DFT results

Task: estimate the HSE06 result for interstitial vanadium diffusion in cubic Y2O3 (path: the lowest for long-range travel, charge +2) (remark: not checked against measurements).
Answer: migration barrier 2.42 eV and migration volume (positive if pressure raises the barrier) 4.8 Å3

Q: What does r²SCAN+rVV10 give for Fe_3 cluster on 1L-MoSe2 (most stable horizontal arrangement) (remark: the flat form isn't level)?
A: The shortest Fe-Fe bond length in the cluster is 2.25 Å, the shortest bond length to surface Se is 2.33 Å, the Σq_Bader over the cluster atoms is 0.91 e, the Σm_Hirshfeld over the cluster atoms (spin only) is 8.7 μ_B and the cluster adhesion energy referenced to the unrelaxed gas-phase cluster in its supported shape (positive means bound) is 2.29 eV.